{"compound": "Zr3TiO8", "space_group": "I-42m", "method": "DFT (PBE)", "volume [Å3/atom]": 11}
{"compound": "trigonal Bi4SeS", "space_group": "#164", "method": "r²SCAN+rVV10", "volume [Å3/atom]": 30}